First-principles data

LAK on r²SCAN geometries predicts that a Zn atom (bonded to 4 O; 2.69 Å from the defect) (the higher in coupling of 2 such) at interstitial H (charge -1; as H on metal; nearest metals Zn at 1.6 Å, Zn at 1.7 Å, Zn at 2.7 Å, Zn at 2.7 Å and Zn at 2.8 Å) in amorphous In-Zn oxide (In:Zn = 1:5) (remark: such values missed their lab check; a learned potential made the glass; usually not the lowest form at this charge) has a ⁶⁷Zn NQCC (C_Q) of -14.7 MHz.

LAK on r²SCAN geometries predicts that a Zn atom (bonded to 4 O; 2.65 Å from the defect) at an O vacancy (charge +2; the missing O was bonded to 4 Zn; nearest metals Zn at 2.4 Å, Zn at 2.5 Å, Zn at 2.5 Å, Zn at 2.6 Å and Zn at 2.8 Å) in amorphous oxide of In and Zn in the atomic ratio 1:3 (remark: such values missed their lab check; a learned potential made the glass) has a ⁶⁷Zn NQCC (C_Q) of 15.7 MHz.

r²SCAN with semicore states gives a Zn atom (bonded to 4 O at 1.91 to 2.02 Å) (the 3rd highest in coupling of 3 such) in amorphous Ga-Zn oxide (Ga:Zn = 1:5) (defect-free, quenched sample 1) (remark: such values missed their lab check; a learned potential made the glass) a ⁶⁷Zn NQCC (C_Q) of -18.8 MHz.

r²SCAN with semicore states predicts that a Zn atom (bonded to 4 O at 1.87 to 2.10 Å) in low-density a-InGaZnO4 (ρ = 4.75 g/cm³) (defect-free, melt-quenched sample 2) (remark: such values missed their lab check; a learned potential made the glass) has a ⁶⁷Zn NQCC (C_Q) of 18.6 MHz.

LAK on r²SCAN geometries gives a Zn atom (bonded to 4 O; 2.97 Å from the defect) at interstitial H (charge -1; as a hydroxyl; nearest metals Ga at 2.4 Å, Zn at 2.6 Å, In at 2.9 Å, Zn at 3.0 Å and Zn at 3.0 Å) in amorphous In-Ga-Zn oxide (In:Ga:Zn = 1:3:2) (remark: such values missed their lab check; a learned potential made the glass; metals trap two of the electrons, and in HSE06 such forms are almost never as stable as charge +1; includes a lasting rearrangement of the glass) a ⁶⁷Zn NQCC (C_Q) of -32.2 MHz.

r²SCAN with semicore states predicts that a Zn atom (bonded to 5 O at 1.99 to 2.24 Å) in amorphous In-Ga-Zn oxide (In:Ga:Zn = 1:1:2) (defect-free, quenched sample 6) (remark: such values missed their lab check; a learned potential made the glass) has a ⁶⁷Zn NQCC (C_Q) of -18.9 MHz.

r2SCAN gives a Zn atom (bonded to 4 O; 3.43 Å from the defect) at an O vacancy (charge 0; the missing O was bonded to 1 In, 1 Ga and 1 Zn; nearest metals In at 1.1 Å, Zn at 1.8 Å, Ga at 2.9 Å, Zn at 3.1 Å and Zn at 3.3 Å) in amorphous In-Ga-Zn oxide (In:Ga:Zn = 1:1:4) (remark: such values missed their lab check; a learned potential made the glass) a ⁶⁷Zn NQCC (C_Q) of -12.8 MHz and an asymmetry parameter η of the electric field gradient tensor of 0.65.

HSE06 on r²SCAN geometries gives a Zn atom (bonded to 4 O; 3.28 Å from the defect) at interstitial H (charge -1; as H on metal; nearest metals In at 1.8 Å, Ga at 1.9 Å, Zn at 3.3 Å, In at 3.4 Å and In at 3.4 Å) in amorphous multicomponent oxide with In, Ga and Zn cations in a mole ratio of 2:2:1 (remark: such values missed their lab check; a learned potential made the glass; usually not the lowest form at this charge; includes a lasting rearrangement of the glass; the sign means little, as η is near 1) a ⁶⁷Zn NQCC (C_Q) of -22.0 MHz.

HSE06 on r²SCAN geometries predicts that a Zn atom (bonded to 5 O; to 4 O without the defect; 3.38 Å from the defect) at interstitial H (charge -1; as H on metal; nearest metals Ga at 1.7 Å, In at 2.1 Å, In at 2.4 Å, Zn at 2.8 Å and In at 3.0 Å) in amorphous multicomponent oxide with In, Ga and Zn cations in a mole ratio of 1:2:1 (remark: such values missed their lab check; a learned potential made the glass; usually not the lowest form at this charge; includes a lasting rearrangement of the glass; the sign means little, as η is near 1) has a ⁶⁷Zn NQCC (C_Q) of 24.7 MHz.

HSE06 on r²SCAN geometries gives a Zn atom (bonded to 4 O; 2.56 Å from the defect) at an O vacancy holding two H (charge +2; as one H on metal and a hydroxyl; the missing O was bonded to 1 In and 3 Zn; nearest metals In at 2.0 Å, Zn at 2.1 Å, Zn at 2.3 Å, Zn at 2.8 Å and Zn at 3.1 Å) in amorphous multicomponent oxide with In, Ga and Zn cations in a mole ratio of 3:1:1 (remark: such values missed their lab check; a learned potential made the glass) a ⁶⁷Zn NQCC (C_Q) of 8.6 MHz.

LAK on r²SCAN geometries gives a Zn atom (bonded to 4 O; 3.52 Å from the defect) at an O vacancy (charge +2; the missing O was bonded to 1 In, 1 Ga and 2 Zn; nearest metals Zn at 2.1 Å, In at 2.5 Å, Ga at 2.6 Å, Zn at 2.7 Å and Zn at 3.5 Å) in amorphous multicomponent oxide with In, Ga and Zn cations in a mole ratio of 4:2:3 (remark: such values missed their lab check; a learned potential made the glass; includes a lasting rearrangement of the glass) a ⁶⁷Zn NQCC (C_Q) of 14.0 MHz.

r²SCAN with semicore states predicts that a Zn atom (bonded to 4 O at 1.87 to 2.08 Å) in amorphous multicomponent oxide with In, Ga and Zn cations in a mole ratio of 3:1:2 (defect-free, melt-quenched sample 4) (remark: such values missed their lab check; a learned potential made the glass) has a ⁶⁷Zn NQCC (C_Q) of 21.1 MHz.

LAK on r²SCAN geometries predicts that a Zn atom (bonded to 4 O at 1.93 to 2.07 Å) in amorphous In-Ga-Zn oxide (In:Ga:Zn = 1:3:6) (defect-free, quenched sample 3) (remark: such values missed their lab check; a learned potential made the glass) has a ⁶⁷Zn NQCC (C_Q) of 16.8 MHz.

HSE06 on r²SCAN geometries gives a Zn atom (bonded to 5 O at 2.02 to 2.12 Å) in amorphous In-Ga-Zn oxide (In:Ga:Zn = 5:1:6) (defect-free, quenched sample 3) (remark: such values missed their lab check; a learned potential made the glass) a ⁶⁷Zn NQCC (C_Q) of 12.0 MHz.

HSE06 on r²SCAN geometries predicts that a Zn atom (bonded to 4 O; 3.60 Å from the defect) at an O vacancy holding one H (charge -1; as H on metal; the missing O was bonded to 2 Ga and 2 Zn; nearest metals Ga at 1.5 Å, Ga at 1.6 Å, Zn at 1.9 Å, Zn at 2.4 Å and Zn at 2.9 Å) in amorphous oxide of Ga and Zn in the atomic ratio 1:1 (remark: such values missed their lab check; a learned potential made the glass; metals trap two of the electrons, and in HSE06 such forms are almost never as stable as charge +1) has a ⁶⁷Zn NQCC (C_Q) of -16.8 MHz.

HSE06 on r²SCAN geometries predicts that a Zn atom (bonded to 6 O at 1.95 to 2.44 Å) in amorphous multicomponent oxide with In, Ga and Zn cations in a mole ratio of 2:1:1 (defect-free, melt-quenched sample 2) (remark: such values missed their lab check; a learned potential made the glass) has a ⁶⁷Zn NQCC (C_Q) of -28.2 MHz.